First-principles data

## laurionite-type Ba(OH)Cl
r2SCAN results
specific isochoric heat capacity c_v at T = 298 K: 0.410 J/g·K